We ran MACE-MPA-0 (machine-learned potential) on hexagonal N8Pb3Si3 (space group P-6, no. 174) and found that its elastic tensor component C44 is 31.08 GPa, its νH is 0.277, its speed of sound (longitudinal, polycrystalline) is 4.056 km/s, its isotropic aggregate VS is 2.252 km/s and its Debye temperature derived from elastic moduli is 306.7 K. We ran SCAN on tetragonal perovskite barium titanate and found that its calculated smallest valence-to-conduction band gap at the same k-point is 2.733 eV. Experiment gives it a smallest direct gap of 3.13 eV (tetragonal, single crystal, 298 K, from k^2 extrapolation, optical absorption edge). We ran PBE+D3(BJ) on HgZnS2 (space group P3m1) and found that its lowest zone-center optical phonon frequency (negative if imaginary) is 36.75 cm-1. When a 2D form of CrSBr (chromium sulfide bromide) is calculated with hybrid DFT (HSE06), the calculated bandgap is 2.04 eV. When L10 iron platinum (space group P4/mmm, no. 123) is calculated with rSCAN, the calculated bandgap is 0.00 eV. We ran DFT-PBE on monoclinic As4Pd3PtSr2 (space group Cm, no. 8) ((001) plane strained biaxially by -1.2%) and found that its maximum first-shell bond length around platinum is 2.684 Å and its strain perpendicular to the (001) plane is 1.085 %. We ran SevenNet-0 (machine-learned potential) on tetragonal O6RuSr2Ti (space group I4/m, no. 87) ((001) plane strained biaxially by +1.6%) and found that its E_strain is 4.417 meV per atom and its avg. in-plane stress (+ = tension) is 3.517 GPa. When orthorhombic LiHS (lithium hydrosulfide) (space group Ama2, no. 40) is calculated with DFT (r2SCAN), the lowest zone-center optical phonon frequency (negative if imaginary) is 135.4 cm-1, the mean clamped-ion dielectric constant is 2.977 and the isotropically averaged refractive index n(λ → ∞) is 1.725.